## amorphous phase of In-Ga-Zn-O with 4:2:3 cation stoichiometry, O atom (neighbours Ga at 1.86 Å (which has 4 O), In at 2.18 Å (6 O), In at 2.18 Å (6 O)), defect-free, quenched sample 5, 1 eV broadening, energy scale calibrated to ZnO's measured peak
LAK with a full core hole on r2SCAN geometries results
remark: such values missed their lab check; a learned potential made the glass
onset of the O K-edge absorption (where the cross-section reaches 0.25 Mb): 532.00 eV
centroid of the O K-edge absorption (over 528 to 548 eV): 538.20 eV
peak energy of the O K-edge absorption (1st of 4 peaks): 533.5 eV
peak energy of the O K-edge absorption (2nd of 4 peaks): 536.7 eV
peak energy of the O K-edge absorption (3rd of 4 peaks): 538.9 eV
peak energy of the O K-edge absorption (4th of 4 peaks): 543.5 eV

## amorphous phase of In-Ga-Zn-O with 2:3:1 cation stoichiometry, O atom (neighbours Ga at 1.81 Å (which has 4 O), Zn at 1.90 Å (4 O), Zn at 2.00 Å (3 O); 3.02 Å from the defect) at an O vacancy (charge 0; the missing O was bonded to 2 In, 1 Ga and 1 Zn; nearest metals Zn at 1.4 Å, In at 1.8 Å, In at 2.3 Å, Ga at 2.7 Å and Ga at 3.8 Å), 1 eV broadening, energy scale calibrated to ZnO's measured peak
r2SCAN with half a core hole results
remark: such values missed their lab check; a learned potential made the glass
onset of the O K-edge absorption (where the cross-section reaches 0.25 Mb): 532.04 eV
centroid of the O K-edge absorption (over 528 to 548 eV): 538.92 eV
peak energy of the O K-edge absorption (1st of 3 peaks): 536.2 eV
peak energy of the O K-edge absorption (2nd of 3 peaks): 540.4 eV
peak energy of the O K-edge absorption (3rd of 3 peaks): 545.3 eV

## amorphous In-Zn oxide (In:Zn = 5:1), O atom (neighbours Zn at 2.00 Å (which has 4 O), In at 2.03 Å (5 O), In at 2.23 Å (6 O), In at 2.39 Å (6 O); 2.11 Å from the defect) at an O vacancy (charge +2; the missing O was bonded to 4 In; nearest metals In at 1.8 Å, In at 2.4 Å, In at 2.9 Å, In at 3.0 Å and Zn at 3.2 Å), 1 eV broadening, energy scale calibrated to ZnO's measured peak
r2SCAN with a full core hole results
remark: such values missed their lab check; a learned potential made the glass
onset of the O K-edge absorption (where the cross-section reaches 0.25 Mb): 531.46 eV
centroid of the O K-edge absorption (over 528 to 548 eV): 538.19 eV
peak energy of the O K-edge absorption (1st of 2 peaks): 533.4 eV
peak energy of the O K-edge absorption (2nd of 2 peaks): 537.4 eV

## amorphous Ga-Zn oxide (Ga:Zn = 5:1), O atom (neighbours Ga at 1.91 Å (which has 4 O), Zn at 2.03 Å (4 O), Ga at 2.13 Å (5 O), Ga at 2.21 Å (5 O); 3.1 Å from the defect) at an O vacancy (charge +2; the missing O was bonded to 2 Ga and 1 Zn; nearest metals Zn at 2.2 Å, Ga at 2.4 Å, Ga at 2.9 Å, Zn at 3.3 Å and Ga at 3.3 Å), 1 eV broadening, energy scale calibrated to ZnO's measured peak
LAK with a full core hole on r2SCAN geometries results
remark: such values missed their lab check; a learned potential made the glass; includes a lasting rearrangement of the glass
onset of the O K-edge absorption (where the cross-section reaches 0.25 Mb): 532.43 eV
centroid of the O K-edge absorption (over 528 to 548 eV): 538.33 eV
peak energy of the O K-edge absorption (1st of 3 peaks): 534.0 eV
peak energy of the O K-edge absorption (2nd of 3 peaks): 539.0 eV
peak energy of the O K-edge absorption (3rd of 3 peaks): 541.0 eV

## amorphous phase of In-Ga-Zn-O with 2:1:3 cation stoichiometry, O atom (neighbours Zn at 1.94 Å (which has 4 O), Zn at 1.97 Å (4 O), In at 2.08 Å (5 O), Zn at 2.47 Å (5 O); 3.86 Å from the defect) at an O vacancy (charge +2; the missing O was bonded to 1 In and 3 Zn; nearest metals Zn at 1.9 Å, Zn at 2.1 Å, In at 2.5 Å, Zn at 2.6 Å and Zn at 3.1 Å), 1 eV broadening, energy scale calibrated to ZnO's measured peak
r2SCAN with a full core hole results
remark: such values missed their lab check; a learned potential made the glass
onset of the O K-edge absorption (where the cross-section reaches 0.25 Mb): 531.28 eV
centroid of the O K-edge absorption (over 528 to 548 eV): 538.23 eV
peak energy of the O K-edge absorption (1st of 3 peaks): 533.9 eV
peak energy of the O K-edge absorption (2nd of 3 peaks): 536.7 eV
peak energy of the O K-edge absorption (3rd of 3 peaks): 539.4 eV

## amorphous phase of In-Ga-Zn-O with 3:1:1 cation stoichiometry, O atom (neighbours Ga at 1.87 Å (which has 5 O), In at 2.03 Å (5 O), In at 2.03 Å (6 O)), defect-free, quenched sample 7, 1 eV broadening, energy scale calibrated to ZnO's measured peak
r2SCAN with a full core hole results
remark: such values missed their lab check; a learned potential made the glass
onset of the O K-edge absorption (where the cross-section reaches 0.25 Mb): 531.68 eV
centroid of the O K-edge absorption (over 528 to 548 eV): 538.90 eV
peak energy of the O K-edge absorption (1st of 5 peaks): 533.3 eV
peak energy of the O K-edge absorption (2nd of 5 peaks): 537.2 eV
peak energy of the O K-edge absorption (3rd of 5 peaks): 540.2 eV
peak energy of the O K-edge absorption (4th of 5 peaks): 543.2 eV

## amorphous phase of In-Ga-Zn-O with 1:4:1 cation stoichiometry, O atom (of a hydroxyl; neighbours Ga at 1.85 Å (which has 4 O), In at 2.22 Å (6 O); H at 0.969 Å; 0.97 Å from the defect) at interstitial H (charge +1; as a hydroxyl; nearest metals Ga at 2.5 Å, In at 2.7 Å, Ga at 2.8 Å, In at 3.1 Å and Ga at 3.2 Å), 1 eV broadening, energy scale calibrated to ZnO's measured peak
r2SCAN with a full core hole results
remark: such values missed their lab check; a learned potential made the glass
onset of the O K-edge absorption (where the cross-section reaches 0.25 Mb): 533.96 eV
centroid of the O K-edge absorption (over 528 to 548 eV): 539.44 eV
peak energy of the O K-edge absorption (1st of 2 peaks): 536.2 eV
peak energy of the O K-edge absorption (2nd of 2 peaks): 538.1 eV

## amorphous In-Ga oxide (In:Ga = 2:1), O atom (neighbours Ga at 2.08 Å (which has 5 O), In at 2.17 Å (4 O), In at 2.25 Å (5 O), In at 2.32 Å (6 O); 3.05 Å from the defect) at an O vacancy (charge +2; the missing O was bonded to 3 In; nearest metals In at 2.3 Å, In at 2.6 Å, Ga at 2.9 Å, In at 3.3 Å and Ga at 3.4 Å), 1 eV broadening, energy scale calibrated to ZnO's measured peak
r2SCAN with half a core hole results
remark: such values missed their lab check; a learned potential made the glass
onset of the O K-edge absorption (where the cross-section reaches 0.25 Mb): 530.58 eV
centroid of the O K-edge absorption (over 528 to 548 eV): 538.13 eV
peak energy of the O K-edge absorption (1st of 3 peaks): 532.2 eV
peak energy of the O K-edge absorption (2nd of 3 peaks): 534.0 eV
peak energy of the O K-edge absorption (3rd of 3 peaks): 539.5 eV

## a-InGaZnO$_{4}$ obtained at a quenching rate of 3 K ps⁻¹, O atom (neighbours Ga at 2.00 Å (which has 5 O), Zn at 2.10 Å (4 O), In at 2.14 Å (5 O), In at 2.43 Å (6 O); 1.91 Å from the defect) at an O vacancy (charge +2; the missing O was bonded to 2 In and 2 Ga; nearest metals Ga at 2.0 Å, Ga at 2.3 Å, In at 2.5 Å, In at 2.5 Å and Ga at 3.0 Å), 1 eV broadening, energy scale calibrated to ZnO's measured peak
LAK with a full core hole on r2SCAN geometries results
remark: such values missed their lab check; a learned potential made the glass
onset of the O K-edge absorption (where the cross-section reaches 0.25 Mb): 531.56 eV
centroid of the O K-edge absorption (over 528 to 548 eV): 538.15 eV
peak energy of the O K-edge absorption (1st of 2 peaks): 534.3 eV
peak energy of the O K-edge absorption (2nd of 2 peaks): 537.9 eV

## a-In-Ga-O (cation ratio In:Ga = 1:2), O atom (neighbours Ga at 2.11 Å (which has 5 O), In at 2.18 Å (6 O), In at 2.18 Å (6 O), In at 2.31 Å (5 O)), defect-free, quenched sample 2, 1 eV broadening, energy scale calibrated to ZnO's measured peak
r2SCAN with half a core hole results
remark: such values missed their lab check; a learned potential made the glass
onset of the O K-edge absorption (where the cross-section reaches 0.25 Mb): 531.18 eV
centroid of the O K-edge absorption (over 528 to 548 eV): 538.27 eV
peak energy of the O K-edge absorption (1st of 3 peaks): 533.6 eV
peak energy of the O K-edge absorption (2nd of 3 peaks): 535.4 eV
peak energy of the O K-edge absorption (3rd of 3 peaks): 538.2 eV

## amorphous Ga-Zn oxide (Ga:Zn = 1:5), O atom (neighbours Zn at 1.84 Å (which has 4 O), Zn at 1.92 Å (4 O), Zn at 1.92 Å (4 O)), defect-free, quenched sample 4, 1 eV broadening, energy scale calibrated to ZnO's measured peak
r2SCAN with half a core hole results
remark: such values missed their lab check; a learned potential made the glass
onset of the O K-edge absorption (where the cross-section reaches 0.25 Mb): 531.62 eV
centroid of the O K-edge absorption (over 528 to 548 eV): 538.89 eV
peak energy of the O K-edge absorption (1st of 5 peaks): 533.8 eV
peak energy of the O K-edge absorption (2nd of 5 peaks): 536.4 eV
peak energy of the O K-edge absorption (3rd of 5 peaks): 537.8 eV
peak energy of the O K-edge absorption (4th of 5 peaks): 542.8 eV

## amorphous In-Ga-Zn oxide (In:Ga:Zn = 5:1:6), O atom (of a hydroxyl; neighbours Zn at 1.96 Å (which has 4 O), Zn at 1.99 Å (4 O), In at 2.18 Å (4 O); H at 1.008 Å; 1.01 Å from the defect) at interstitial H (charge +1; as a hydroxyl; nearest metals Zn at 2.4 Å, Zn at 2.4 Å, In at 2.6 Å, Ga at 2.7 Å and In at 2.9 Å), 1 eV broadening, energy scale calibrated to ZnO's measured peak
r2SCAN with half a core hole results
remark: such values missed their lab check; a learned potential made the glass
onset of the O K-edge absorption (where the cross-section reaches 0.25 Mb): 533.85 eV
centroid of the O K-edge absorption (over 528 to 548 eV): 540.36 eV
peak energy of the O K-edge absorption (1st of 2 peaks): 538.5 eV
peak energy of the O K-edge absorption (2nd of 2 peaks): 541.5 eV

## amorphous phase of In-Ga-Zn-O with 3:2:1 cation stoichiometry, O atom (neighbours Ga at 1.91 Å (which has 5 O), In at 2.10 Å (6 O), In at 2.18 Å (6 O), In at 2.20 Å (6 O)), defect-free, quenched sample 5, 1 eV broadening, energy scale calibrated to ZnO's measured peak
r2SCAN with a full core hole results
remark: such values missed their lab check; a learned potential made the glass
onset of the O K-edge absorption (where the cross-section reaches 0.25 Mb): 532.24 eV
centroid of the O K-edge absorption (over 528 to 548 eV): 539.01 eV
peak energy of the O K-edge absorption (1st of 3 peaks): 534.2 eV
peak energy of the O K-edge absorption (2nd of 3 peaks): 539.2 eV
peak energy of the O K-edge absorption (3rd of 3 peaks): 542.5 eV

## amorphous phase of In-Ga-Zn-O with 10:1:1 cation stoichiometry, O atom (neighbours Ga at 1.99 Å (which has 5 O), In at 2.10 Å (5 O), In at 2.16 Å (5 O), In at 2.48 Å (6 O)), defect-free, quenched sample 6, 1 eV broadening, energy scale calibrated to ZnO's measured peak
r2SCAN with half a core hole results
remark: such values missed their lab check; a learned potential made the glass
onset of the O K-edge absorption (where the cross-section reaches 0.25 Mb): 532.00 eV
centroid of the O K-edge absorption (over 528 to 548 eV): 538.37 eV
peak energy of the O K-edge absorption (1st of 2 peaks): 533.9 eV
peak energy of the O K-edge absorption (2nd of 2 peaks): 537.0 eV

## amorphous In-Zn oxide (In:Zn = 2:1), O atom (neighbours Zn at 1.91 Å (which has 4 O), Zn at 1.94 Å (4 O), In at 2.13 Å (6 O)), defect-free, quenched sample 3, rearranged to a lower form, 1 eV broadening, energy scale calibrated to ZnO's measured peak
r2SCAN with a full core hole results
remark: such values missed their lab check; a learned potential made the glass
onset of the O K-edge absorption (where the cross-section reaches 0.25 Mb): 531.82 eV
centroid of the O K-edge absorption (over 528 to 548 eV): 538.29 eV
peak energy of the O K-edge absorption (1st of 2 peaks): 536.6 eV
peak energy of the O K-edge absorption (2nd of 2 peaks): 539.2 eV

## a-Ga-Zn-O (cation ratio Ga:Zn = 1:1), O atom (neighbours Ga at 1.84 Å (which has 4 O), Ga at 1.86 Å (4 O), Ga at 1.94 Å (3 O); 3.18 Å from the defect) at an O vacancy (charge 0; the missing O was bonded to 2 Ga and 1 Zn; nearest metals Zn at 1.6 Å, Ga at 1.6 Å, Ga at 2.7 Å, Zn at 3.7 Å and Ga at 3.7 Å), 1 eV broadening, energy scale calibrated to ZnO's measured peak
LAK with a full core hole on r2SCAN geometries results
remark: such values missed their lab check; a learned potential made the glass
onset of the O K-edge absorption (where the cross-section reaches 0.25 Mb): 532.89 eV
centroid of the O K-edge absorption (over 528 to 548 eV): 538.98 eV
peak energy of the O K-edge absorption (1st of 3 peaks): 535.2 eV
peak energy of the O K-edge absorption (2nd of 3 peaks): 537.6 eV
peak energy of the O K-edge absorption (3rd of 3 peaks): 545.5 eV

## In$_{2}$O$_{3}$ (amorphous), O atom (neighbours In at 2.12 Å (which has 6 O), In at 2.13 Å (5 O), In at 2.17 Å (6 O), In at 2.17 Å (6 O)), defect-free, quenched sample 6, 1 eV broadening, energy scale calibrated to ZnO's measured peak
r2SCAN with half a core hole results
remark: such values missed their lab check; a learned potential made the glass
onset of the O K-edge absorption (where the cross-section reaches 0.25 Mb): 531.89 eV
centroid of the O K-edge absorption (over 528 to 548 eV): 538.73 eV
peak energy of the O K-edge absorption (1st of 3 peaks): 533.6 eV
peak energy of the O K-edge absorption (2nd of 3 peaks): 538.9 eV
peak energy of the O K-edge absorption (3rd of 3 peaks): 540.8 eV

## amorphous In-Ga oxide (In:Ga = 1:5), O atom (neighbours Ga at 1.88 Å (which has 4 O), Ga at 1.91 Å (5 O), Ga at 2.07 Å (5 O)), defect-free, quenched sample 3, 1 eV broadening, energy scale calibrated to ZnO's measured peak
r2SCAN with half a core hole results
remark: such values missed their lab check; a learned potential made the glass
onset of the O K-edge absorption (where the cross-section reaches 0.25 Mb): 532.35 eV
centroid of the O K-edge absorption (over 528 to 548 eV): 538.95 eV
peak energy of the O K-edge absorption (1st of 3 peaks): 534.9 eV
peak energy of the O K-edge absorption (2nd of 3 peaks): 539.9 eV
peak energy of the O K-edge absorption (3rd of 3 peaks): 544.8 eV

## a-In-Zn-O (cation ratio In:Zn = 1:5), O atom (neighbours Zn at 1.91 Å (which has 4 O), Zn at 1.97 Å (4 O), Zn at 2.02 Å (4 O), In at 2.25 Å (6 O)), defect-free, quenched sample 1, 1 eV broadening, energy scale calibrated to ZnO's measured peak
r2SCAN with a full core hole results
remark: such values missed their lab check; a learned potential made the glass
onset of the O K-edge absorption (where the cross-section reaches 0.25 Mb): 532.09 eV
centroid of the O K-edge absorption (over 528 to 548 eV): 538.54 eV
peak energy of the O K-edge absorption (1st of 2 peaks): 534.2 eV
peak energy of the O K-edge absorption (2nd of 2 peaks): 539.9 eV

## amorphous phase of In-Ga-Zn-O with 1:1:4 cation stoichiometry, mean spectrum of 8 random O atoms, defect-free, quenched sample 6, 1 eV broadening, energy scale calibrated to ZnO's measured peak
r2SCAN with a full core hole results
remark: such values missed their lab check; a learned potential made the glass
onset of the O K-edge absorption (where the cross-section reaches 0.25 Mb): 532.19 eV
centroid of the O K-edge absorption (over 528 to 548 eV): 538.66 eV
peak energy of the O K-edge absorption (the only peak): 534.5 eV

## a-In-Ga-O (cation ratio In:Ga = 1:1), O atom (neighbours Ga at 1.86 Å (which has 4 O), Ga at 1.90 Å (5 O), In at 2.10 Å (6 O)), defect-free, quenched sample 7, 1 eV broadening, energy scale calibrated to ZnO's measured peak
r2SCAN with a full core hole results
remark: such values missed their lab check; a learned potential made the glass
onset of the O K-edge absorption (where the cross-section reaches 0.25 Mb): 532.48 eV
centroid of the O K-edge absorption (over 528 to 548 eV): 538.97 eV
peak energy of the O K-edge absorption (1st of 2 peaks): 534.3 eV
peak energy of the O K-edge absorption (2nd of 2 peaks): 538.6 eV

## amorphous phase of In-Ga-Zn-O with 1:2:1 cation stoichiometry, O atom (of a hydroxyl; neighbours Ga at 1.89 Å (which has 4 O), In at 2.23 Å (6 O); H at 0.975 Å; 0.98 Å from the defect) at interstitial H (charge +1; as a hydroxyl; nearest metals Ga at 2.5 Å, In at 2.7 Å, In at 3.0 Å, Zn at 3.0 Å and Ga at 3.1 Å), 1 eV broadening, energy scale calibrated to ZnO's measured peak
r2SCAN with half a core hole results
remark: such values missed their lab check; a learned potential made the glass
onset of the O K-edge absorption (where the cross-section reaches 0.25 Mb): 534.23 eV
centroid of the O K-edge absorption (over 528 to 548 eV): 540.19 eV
peak energy of the O K-edge absorption (1st of 2 peaks): 539.6 eV
peak energy of the O K-edge absorption (2nd of 2 peaks): 544.6 eV

## a-In-Zn-O (cation ratio In:Zn = 1:3), O atom (of a hydroxyl; neighbours Zn at 2.01 Å (which has 4 O), Zn at 2.01 Å (5 O), Zn at 2.04 Å (4 O); H at 0.971 Å; 0.97 Å from the defect) at interstitial H (charge +1; as a hydroxyl; nearest metals Zn at 2.2 Å, Zn at 2.3 Å, Zn at 2.5 Å, Zn at 2.7 Å and Zn at 2.7 Å), 1 eV broadening, energy scale calibrated to ZnO's measured peak
r2SCAN with half a core hole results
remark: such values missed their lab check; a learned potential made the glass
onset of the O K-edge absorption (where the cross-section reaches 0.25 Mb): 533.98 eV
centroid of the O K-edge absorption (over 528 to 548 eV): 540.33 eV
peak energy of the O K-edge absorption (1st of 4 peaks): 536.2 eV
peak energy of the O K-edge absorption (2nd of 4 peaks): 538.3 eV
peak energy of the O K-edge absorption (3rd of 4 peaks): 540.6 eV
peak energy of the O K-edge absorption (4th of 4 peaks): 545.3 eV

## amorphous phase of In-Ga-Zn-O with 3:1:2 cation stoichiometry, O atom (neighbours Zn at 2.02 Å (which has 4 O), Zn at 2.02 Å (4 O), In at 2.08 Å (5 O), In at 2.10 Å (5 O); 2.67 Å from the defect) at an O vacancy (charge +2; the missing O was bonded to 4 In; nearest metals In at 2.0 Å, In at 2.3 Å, In at 2.4 Å, In at 2.4 Å and Ga at 3.3 Å), 1 eV broadening, energy scale calibrated to ZnO's measured peak
r2SCAN with half a core hole results
remark: such values missed their lab check; a learned potential made the glass; includes a lasting rearrangement of the glass
onset of the O K-edge absorption (where the cross-section reaches 0.25 Mb): 530.57 eV
centroid of the O K-edge absorption (over 528 to 548 eV): 538.57 eV
peak energy of the O K-edge absorption (1st of 5 peaks): 533.7 eV
peak energy of the O K-edge absorption (2nd of 5 peaks): 535.9 eV
peak energy of the O K-edge absorption (3rd of 5 peaks): 538.5 eV
peak energy of the O K-edge absorption (4th of 5 peaks): 541.7 eV

## a-In-Ga-O (cation ratio In:Ga = 3:1), O atom (of a hydroxyl; neighbours In at 2.13 Å (which has 6 O), Ga at 2.20 Å (5 O), In at 2.25 Å (6 O); H at 0.974 Å; 0.97 Å from the defect) at interstitial H (charge +1; as a hydroxyl; nearest metals Ga at 2.2 Å, In at 2.6 Å, In at 2.6 Å, In at 2.7 Å and In at 2.7 Å), 1 eV broadening, energy scale calibrated to ZnO's measured peak
r2SCAN with half a core hole results
remark: such values missed their lab check; a learned potential made the glass
onset of the O K-edge absorption (where the cross-section reaches 0.25 Mb): 533.42 eV
centroid of the O K-edge absorption (over 528 to 548 eV): 540.37 eV
peak energy of the O K-edge absorption (1st of 5 peaks): 535.5 eV
peak energy of the O K-edge absorption (2nd of 5 peaks): 537.9 eV
peak energy of the O K-edge absorption (3rd of 5 peaks): 539.8 eV
peak energy of the O K-edge absorption (4th of 5 peaks): 541.9 eV

## a-In-Zn-O (cation ratio In:Zn = 1:2), O atom (of a hydroxyl; neighbours Zn at 2.07 Å (which has 5 O), Zn at 2.13 Å (4 O), In at 2.36 Å (6 O); H at 0.968 Å; 0.97 Å from the defect) at interstitial H (charge +1; as a hydroxyl; nearest metals Zn at 2.5 Å, Zn at 2.5 Å, Zn at 2.7 Å, Zn at 2.7 Å and In at 2.8 Å), 1 eV broadening, energy scale calibrated to ZnO's measured peak
r2SCAN with half a core hole results
remark: such values missed their lab check; a learned potential made the glass
onset of the O K-edge absorption (where the cross-section reaches 0.25 Mb): 533.13 eV
centroid of the O K-edge absorption (over 528 to 548 eV): 539.85 eV
peak energy of the O K-edge absorption (1st of 4 peaks): 538.1 eV
peak energy of the O K-edge absorption (2nd of 4 peaks): 539.5 eV
peak energy of the O K-edge absorption (3rd of 4 peaks): 543.9 eV
peak energy of the O K-edge absorption (4th of 4 peaks): 546.1 eV

## amorphous Ga-Zn oxide (Ga:Zn = 2:1), O atom (neighbours Ga at 1.83 Å (which has 4 O), Ga at 1.89 Å (4 O), Zn at 2.02 Å (4 O)), defect-free, quenched sample 1, 1 eV broadening, energy scale calibrated to ZnO's measured peak
r2SCAN with half a core hole results
remark: such values missed their lab check; a learned potential made the glass
onset of the O K-edge absorption (where the cross-section reaches 0.25 Mb): 532.59 eV
centroid of the O K-edge absorption (over 528 to 548 eV): 539.13 eV
peak energy of the O K-edge absorption (1st of 3 peaks): 534.5 eV
peak energy of the O K-edge absorption (2nd of 3 peaks): 542.3 eV
peak energy of the O K-edge absorption (3rd of 3 peaks): 546.9 eV

## amorphous phase of In-Ga-Zn-O with 1:1:2 cation stoichiometry, O atom (neighbours Ga at 1.86 Å (which has 4 O), Zn at 1.97 Å (4 O), In at 2.15 Å (5 O), Zn at 2.31 Å (5 O)), defect-free, quenched sample 5, 1 eV broadening, energy scale calibrated to ZnO's measured peak
r2SCAN with half a core hole results
remark: such values missed their lab check; a learned potential made the glass
onset of the O K-edge absorption (where the cross-section reaches 0.25 Mb): 532.07 eV
centroid of the O K-edge absorption (over 528 to 548 eV): 538.92 eV
peak energy of the O K-edge absorption (1st of 2 peaks): 534.5 eV
peak energy of the O K-edge absorption (2nd of 2 peaks): 537.2 eV